Formula	Symmetry	System	measured	Method	Remark	Result
Sb₄GaN₄As	I4̄m2	-	-	PET-MAD-S 1.6 (machine-learned potential)	-	lowest ω_opt(Γ) (< 0 if imaginary) -66.74 1/cm
Pt₂ZnGa₂	P3̄m1	-	-	GGA-PBEsol	-	lowest ω_opt(Γ) (< 0 if imaginary) 84.38 1/cm
Rb₂KNF₆	Fm3̄m	-	-	GGA-PBEsol	-	lowest ω_opt(Γ) (< 0 if imaginary) 39.24 1/cm; mean high-frequency relative permittivity 2.737; orientationally averaged refractive index in the long-wavelength limit 1.654; n_e − n_o 0.000
AgCu₂PTe₄	I4̄2m	-	-	WC	-	lowest ω_opt(Γ) (< 0 if imaginary) 33.29 1/cm
Fe₅InAl₄	P4/mmm	-	-	SevenNet-l3i5 (machine-learned potential)	-	lowest ω_opt(Γ) (< 0 if imaginary) 77.21 1/cm
C₅H₅NO₃	Pnma	-	-	rVV10	-	lowest ω_opt(Γ) (< 0 if imaginary) -50.70 1/cm
C₁₀H₄Cl₄N₂O₂	C2/c	under an applied pressure of 4.5 GPa	-	rVV10	-	lowest ω_opt(Γ) (< 0 if imaginary) 31.70 1/cm
NaInSb	P1	-	-	PET-OMAD-S (machine-learned potential)	-	lowest ω_opt(Γ) (< 0 if imaginary) 52.42 1/cm
Zr₄ZnCd	P4/nmm	-	-	PET-MAD-S 1.6 (machine-learned potential)	-	lowest ω_opt(Γ) (< 0 if imaginary) 37.28 1/cm
LuWF₆	Fm3̄m	-	-	GGA-PBEsol	doubtful: two programs disagree under PBEsol	lowest ω_opt(Γ) (< 0 if imaginary) 47.61 1/cm
HfZr₂S₃Se₃	Cm	-	-	PET-OMat-S+D3(BJ) (machine-learned potential)	-	lowest ω_opt(Γ) (< 0 if imaginary) 58.64 1/cm
K2InBiI6	R3	-	-	LDA	-	lowest ω_opt(Γ) (< 0 if imaginary) 27.35 1/cm
SbS2H	R3m	-	-	LDA	-	lowest ω_opt(Γ) (< 0 if imaginary) -65.35 1/cm
MgTiPd₄	Cmmm	-	-	HSE	-	lowest ω_opt(Γ) (< 0 if imaginary) 54.19 1/cm
Mg₂Cd₆S₅Se₃	P3m1	-	-	PET-OMat-S (machine-learned potential)	-	lowest ω_opt(Γ) (< 0 if imaginary) 20.21 1/cm
Ba₂AsBr	R3̄m	-	-	GGA-PBEsol	-	lowest ω_opt(Γ) (< 0 if imaginary) 66.15 1/cm
Ba₂CoOsO₆	Fm3̄m	-	-	SevenNet-0 (machine-learned potential)	-	lowest ω_opt(Γ) (< 0 if imaginary) 96.29 1/cm
Fe₂Pt₅Ni₂Si	P4/mmm	-	-	PET-OMat-S (machine-learned potential)	-	lowest ω_opt(Γ) (< 0 if imaginary) 29.61 1/cm
InNbF₅	Imma	-	-	PET-MAD-S 1.6 (machine-learned potential)	-	lowest ω_opt(Γ) (< 0 if imaginary) -38.17 1/cm
HfZrCo2Pd2Zn2	P-4m2	-	-	SevenNet-l3i5 (machine-learned potential)	-	lowest ω_opt(Γ) (< 0 if imaginary) -38.40 1/cm
In2Ga2Al2SbN5	C2	-	-	PET-MAD-S 1.6 (machine-learned potential)	-	lowest ω_opt(Γ) (< 0 if imaginary) 53.46 1/cm
Hg₅SeTe₄	I4̄m2	-	-	SevenNet-l3i5 (machine-learned potential)	-	lowest ω_opt(Γ) (< 0 if imaginary) 16.35 1/cm
Sn₂Hg₂S₃Te	R3m	-	-	PET-MAD-S 1.6 (machine-learned potential)	-	lowest ω_opt(Γ) (< 0 if imaginary) -28.51 1/cm
Ru₃Rh₂Co₂	R3̄m	-	-	MACE-MPA-0 (machine-learned potential)	-	lowest ω_opt(Γ) (< 0 if imaginary) 59.00 1/cm
Sr₂RuPt₃Si₄	P4̄m2	-	-	HSE	-	lowest ω_opt(Γ) (< 0 if imaginary) 70.51 1/cm
CoPt₆Ni₅	Cmmm	-	-	EAM (force field)	-	lowest ω_opt(Γ) (< 0 if imaginary) 70.50 1/cm
CrPt₉Cu₂	P4/mmm	-	-	r²SCAN	doubtful	lowest ω_opt(Γ) (< 0 if imaginary) 55.33 1/cm
HfSiO₄ (hafnium orthosilicate)	F4̄3m	uniaxial [110] strain of +1.2%	unstrained HfSiO4 (phase not stated): electronic permittivity = 3.8	GGA-PBEsol	-	lowest ω_opt(Γ) (< 0 if imaginary) 48.34 1/cm; mean high-frequency relative permittivity 2.257; orientationally averaged refractive index in the long-wavelength limit 1.502
Sc₃Hf₂TaPt₆	Cmmm	-	-	SevenNet-l3i5 (machine-learned potential)	-	lowest ω_opt(Γ) (< 0 if imaginary) -45.59 1/cm
PdNiSn	P4/nmm	-	-	HSE	-	lowest ω_opt(Γ) (< 0 if imaginary) 58.02 1/cm
V₅CoSi₂	P4̄m2	-	-	GGA-PBEsol	-	lowest ω_opt(Γ) (< 0 if imaginary) 197.2 1/cm
Sr₂SI₂	R3̄m	-	-	PBEsol+D3(BJ)	-	lowest ω_opt(Γ) (< 0 if imaginary) 51.12 1/cm; mean high-frequency relative permittivity 4.427; orientationally averaged refractive index in the long-wavelength limit 2.104; n_e − n_o -0.004